LaCl3 (10-10), reaction La(CO)2* + 3 Cl* → La vacancy + LaCl3(CO)2(g) at a top La atom (originally bonded to 8 Cl), 1.96 nm² cell by RPBE//r²SCAN+rVV10 (remark: not checked against measurements; a state may be metastable) → energy change on desorption of the etch product 1.51 eV
gaseous W(PF3), name: (trifluorophosphine)tungsten by ωB97M-V without VV10//ωB97X-D3(BJ) (remark: not checked against measurements; a ground state's spin is unsure) → orientationally averaged static electronic polarizability 13.6 Å3
Ge–Ge bond oxidation in GeF3-GeH3 (a germanium cluster model) by H2O2 in aqueous solution, 3 further explicit waters, etchant at 1 mol/L, multistep oxidation by LC-ωPBE-D3(BJ)/SMD//B3LYP-D4 (remark: this method missed its lab check; the change with temperature is unreliable; B3LYP-D4 and ωB97M-V disagree, so the saddle may be misplaced; ωB97M-V's barriers for Ge and SiGe are far above those from measured etch rates) → log₁₀(k_TST/s⁻¹) per bond (80 °C, [etchant] = 1 M) -6.4
monoclinic Ga2O3, interstitial manganese diffusion, path: the lowest for long-range travel along one line, charge +3 by r2SCAN meta-GGA (remark: a rival form or path lies close; not checked against measurements) → migration volume (positive if pressure raises the barrier) -1.3 Å3
melt-quenched amorphous InGaZnO4 (quench rate 3 K/ps), O atom (of a hydroxyl; neighbours In at 2.19 Å (which has 6 O), In at 2.20 Å (5 O), In at 2.29 Å (5 O); H at 0.997 Å; 1.0 Å from the defect) at interstitial H (charge +1; as a hydroxyl; nearest metals In at 2.5 Å, In at 2.7 Å, In at 2.7 Å, Zn at 2.7 Å and Ga at 2.7 Å), 1 eV broadening, energy scale calibrated to ZnO's measured peak by r²SCAN with half a core hole (remark: not checked against measurements; a learned potential made the glass) → σ_peak (O K-edge absorption, 1st of 2 peaks) 1.04 Mb, O K-edge XAS intensity at the top of peak 2 of 2 (as a cross section) 1.98 Mb
splitting of chemisorbed SiCl2F into adsorbed SiClF and a chlorine adatom on Si-terminated MoSi2(112) with the tetragonal structure by rev-vdW-DF2 (remark: this method missed its lab check; the saddle has no imaginary mode on a rigid slab) → activation energy from the adsorbed reactant 0.17 eV
surface of amorphous HfO2, initially clean, on which O atoms at an areal density of 2.5 nm⁻² have each been replaced with 2 Br, 1.20 nm² cell by HSE06//r²SCAN+rVV10 (remark: a rebuilt layer, which a real surface needn't reach; one patch of a glass that a learned potential made) → VBM of the upper half of the slab vs. vacuum -7.42 eV, conduction band edge of the slab's upper half on the absolute (vacuum) scale -2.96 eV
H2SO4-aided aqueous reaction of water with the SiO2 model cluster Si(OSiH3)2(OH)-OSiH3 that breaks the Si–O bond, 3 further explicit waters, etchant at 1 mol/L, its parts already together, associative path by B3LYP-D4/C-PCM (remark: this method missed its lab check) → Gibbs free energy increase at 25 °C between the two points that define the ωB97M-V barrier 75.2 kJ mol⁻¹
bare (110) surface of rutile SnO2, Cl atom (in ClMoO2; bonded to Mo, and to Sn of the surface) of the adsorbed product of the step MoO2Cl2 → MoO2Cl* + Cl*, coverage 0.78 per nm² by r²SCAN ΔSCF on r²SCAN+rVV10 geometries (remark: its lab check passed, but had no case like this; the product may have lower forms) → EB(Cl 2p3/2) (adsorbate-free surface E_vac = 0, calibrated to one experimental line) 205.49 eV
orthorhombic GeSe, carbon interstitial defect (C_{i}) by HSE06 hybrid DFT (remark: a lower state may be missing; a further charge may be stable; this method missed its lab check) → lowest charge state that is stable -2 e
ZrO2:(La,Ta) in the polar Pca2₁ phase, on 6.25% and 6.25% of cation sites respectively, stress-free, one quasi-random Zr28La2Ta2O64 cell, single domain, axis 1 the long one and 3 along the polarization as counted from fluorite by DFT (PBEsol) (remark: not checked against measurements) → elastic stiffness coefficient c11 (Voigt notation) 335 GPa, elastic stiffness coefficient c22 (Voigt notation) 364 GPa, elastic stiffness coefficient c33 (Voigt notation) 344 GPa, elastic stiffness coefficient c23 (Voigt notation) 127 GPa, elastic stiffness coefficient c13 (Voigt notation) 107 GPa, elastic stiffness coefficient c12 (Voigt notation) 139 GPa
gaseous TiCl3(OiPr), name: trichloro(isopropoxo)titanium by ωB97M-V without VV10//ωB97X-D3(BJ) → permanent dipole moment (PDM) 4.08 D
Si0.5Ge0.5(100)-(2×1), each dimer atom carrying one H, after 0.8 HCl per nm² have adsorbed, 1.23 nm² cell by r²SCAN+rVV10 (remark: a rebuilt layer, which a real surface needn't reach; one random arrangement of the alloy; this method missed its lab check on level shifts) → highest occupied state of the slab relative to the vacuum level -5.25 eV, conduction band minimum of the slab relative to vacuum -3.75 eV
atomic F on the Al/Sc-terminated Al3Sc(111) surface, 1.1 F atoms/nm², most stable site by rev-vdW-DF2 → perpendicular height of fluorine measured from the outermost atoms of the clean surface 1.24 Å, nearest-neighbor F–Al distance 1.84 Å, nearest-neighbor F–Sc distance 2.13 Å, q_Bader(F) -0.90 e
GaAs in F-43m, interstitial H at the Ga core of the 30° Shockley partial, Burgers vector 1/6⟨112⟩, line along ⟨110⟩, glide plane (111), core structure: glide set, with its core atoms paired along the line, one defect per 16.0 Å of line by dielectric-dependent r²SCAN hybrid on r²SCAN geometries (remark: the same calculation in r2SCAN missed its lab check in Si; includes the potential of a charged line, which depends on the cell) → defect–dislocation binding energy for q = +1, positive for attraction 1.63 eV
the aqueous cleavage of the Si-O bond of SiF3-OSi(OH)3 (a cluster model of SiO2) by water, 3 further explicit waters, in pure water, associative path by ωB97M-V/SMD//B3LYP-D4 (remark: this method missed its lab check) → E_elec(RC) rel. to isolated reactants -46.3 kJ mol⁻¹, Eel(TS1, Si-O formation) − Eel(separated reactants) -45.5 kJ mol⁻¹, electronic energy of the first intermediate (adduct) relative to the separated reactants -58.6 kJ mol⁻¹, relative electronic energy of TS2 (H transfer, separated reactants as zero) -48.8 kJ mol⁻¹, electronic energy change on forming the second intermediate (an adduct) from the isolated reactants -61.5 kJ mol⁻¹, electronic energy of the third saddle point (H transfer) relative to the separated-reactant limit -32.7 kJ mol⁻¹
Rh in Fm-3m, No. 225, bromine substitutional (Br_{Rh}) by r²SCAN + defect scattering theory → residual resistivity per atomic percent in the dilute limit 4.35 μΩ cm per at.%
amorphous indium gallium oxide with an atomic In:Ga ratio of 3:1, Ga atom (bonded to 5 O; 2.61 Å from the defect) at interstitial H (charge -1; as H on metal; nearest metals Ga at 1.7 Å, In at 1.7 Å, Ga at 2.6 Å, In at 2.9 Å and In at 3.4 Å) by r2SCAN meta-GGA (remark: such values missed their lab check; a learned potential made the glass; usually not the lowest form at this charge; includes a lasting rearrangement of the glass) → ⁷¹Ga quadrupole coupling constant (C_Q) 12.4 MHz, asymmetry ηQ of the quadrupole coupling tensor 0.66
HF on a Ge(100)-(2×1) slab whose dimers each hold one OH and one H, with all OH on the same side of the row, coverage 0.78 per nm², intact by RPBE-D3//r²SCAN+rVV10 (remark: not checked against measurements) → binding energy to the surface (negative if bound) -0.66 eV
Zn2SnO4 in P4122, interstitial Na, with the pure elements as reservoirs by r²SCAN with HSE06 band edges (remark: a lower state may be missing; not checked against measurements) → formation energy for EF in the middle of the band gap -0.92 eV, defect charge state q (EF at midgap) 1 e
amorphous In-Ga-Zn-O (In:Ga:Zn = 2:2:1), O atom (bonded to 2 In and 1 Ga; 3.69 Å from the defect) at interstitial H (charge -1; as a hydroxyl; nearest metals Ga at 2.4 Å, Zn at 2.6 Å, Zn at 2.6 Å, In at 2.8 Å and Ga at 2.9 Å) by LAK on r²SCAN geometries (remark: such values missed their lab check; a learned potential made the glass; it may ionize in a larger cell; metals trap two of the electrons, and in HSE06 such forms are almost never as stable as charge +1) → C_Q (e²qQ/h) of ¹⁷O -3.20 MHz
shorted ferroelectric capacitor with P4mm PbTiO3(001) meeting the terminal Co plane of CoAl(001) at both interfaces, 17 cation planes thick, ending in TiO2, CsCl-type CoAl strained to fit the film, abrupt single-domain model by HSE06 band edges on the r²SCAN+rVV10 line-up (remark: this method missed its lab check; carriers spilled into the film in r2SCAN+rVV10, so barriers and fields reflect a pinned band edge, not the interface) → electron barrier height for polarization directed away from the interface 1.38 eV, electron barrier height for polarization directed toward the interface 0.16 eV, EF − EV at the interface that the polarisation points away from 1.51 eV, hole barrier height for polarization directed toward the interface 2.74 eV
gaseous Rh(Me-amd)(cod), name: (1,5-cyclooctadiene)(N,N'-dimethylacetamidinato)rhodium by ωB97M-V//ωB97X-D3(BJ) (remark: not checked against measurements; the ion is at best metastable) → adiabatic EA -0.31 eV, VDE (anion) 0.56 eV
amorphous Si3N4 with surface densities of 4.3 NH2 and 4.3 NH per nm², Mo(CO)6 adsorbed on a full inhibitor layer of methanesulfonic acid (bound by MeSO3H + NH2* → CH3SO3* + NH3; 3.4 per nm²), less one molecule per cell,, 1.16 nm² cell by r²SCAN+rVV10 (remark: not checked against measurements; one patch of a glass that a learned potential made; the slab has a lower form) → molecular E_ads, negative for exothermic adsorption -0.70 eV
PtAl in P213, free-standing 0.55 nm diameter [100] nanowire, 8 atoms per repeat, as Al4Pt4, 300 K, current along the wire by PBEsol on rescaled r²SCAN geometries (remark: not checked against measurements; partly reconstructed from the ideal cut) → ballistic conductance G with a rigid -0.2 eV shift of the Fermi level 4.88 G₀, ballistic conductance G with a rigid -0.1 eV shift of the Fermi level 4.99 G₀, ballistic conductance G with a rigid +0.1 eV shift of the Fermi level 4.57 G₀, ballistic conductance G with a rigid +0.2 eV shift of the Fermi level 4.39 G₀
OSG (SiCOH) with one methyl group per Si atom (modeled as Si22C22O33H66), reaction Si-CH3 + NH3 → Si-NH2 + CH4 of one molecule with one Si-CH3 bond, at one 1.84 Å bond picked for a low product, with the attacked Si bonded to 3 O and 1 C, and the leaving C to 3 H and 1 Si at angles of 110°, 112° and 112° to the bond, in the product by r²SCAN+rVV10 (remark: the glass is a bond-switching model) → r(Si_attacked–N_molecule) 1.70 Å
isolated Ga⁰–Sb⁰ atom pair, lowest electronic state found, the interaction energy over the bare nuclei's repulsion by scalar-relativistic r²SCAN (remark: not checked against measurements) → Coulomb screening factor for atoms 1.3 Å apart 0.00244, Coulomb screening factor for atoms 1.4 Å apart 0.00168, Coulomb screening factor for atoms 1.5 Å apart 0.00115, Coulomb screening factor for atoms 1.6 Å apart 0.000758, Coulomb screening factor for atoms 1.8 Å apart 0.000276, Coulomb screening factor for atoms 2 Å apart 3.75e-05
Mo in Im-3m, No. 229, He–vacancy complex by r2SCAN meta-GGA (remark: not checked against measurements) → log₁₀(N_vac/N_host) for a trapped He fraction of 0.5 at T = 100 °C -49.1, log₁₀(N_vac/N_host) for a trapped He fraction of 0.5 at T = 400 °C -26.9, log₁₀(N_vac/N_host) for a trapped He fraction of 0.5 at T = 800 °C -16.7
BN in F-43m, S on N's site by r²SCAN with HSE06 band edges (remark: a further charge may be stable; this method missed its lab check) → maximum stable charge state, q_max 1 e, lowest charge state that is stable 0.00 e
near-interface O vacancy in Al2O3/4H-SiC(0001), 0.5 Å into the amorphous Al2O3 from interface 2, the C face, (000-1), of 4H-SiC against Al2O3, at a site bonded to 1 Al + 1 C by HSE06 hybrid DFT (remark: one site in one model; a metastable level; includes a wider rearrangement of the stack; the carrier is trapped on other atoms nearby; not converged with the cell's size; this method missed its lab check) → (-1/-2) charge transition level above the a-Al2O3 VBM 3.58 eV, thermodynamic transition level (-1/-2), energy below the conduction band minimum of amorphous Al2O3 1.86 eV
gas-phase reaction Fe(C6H6)(C4H6) → Fe(C4H6) + C6H6, C4H6: butadiene by ωB97M-V//PBE0-D3(BJ) (remark: not checked against measurements; unsure, as CCSD(T) disagrees) → bond dissociation energy at 298 K (as an enthalpy) 167.5 kJ mol⁻¹, ΔG_rxn at 298 K and 1 bar 107 kJ mol⁻¹, ΔG_rxn at 500 K and 1 bar 65 kJ mol⁻¹, ΔG_rxn at 700 K and 1 bar 23 kJ mol⁻¹
AlClF2 adsorbed on Al/Ni-terminated NiAl(110) by r²SCAN+rVV10//rev-vdW-DF2 (remark: the same calculation in rev-vdW-DF2 missed its lab check) → ΔE_ads (negative for stable adsorption) -2.19 eV, formation energy referenced to solid Al and gas-phase HCl, HF and H2 -5.77 eV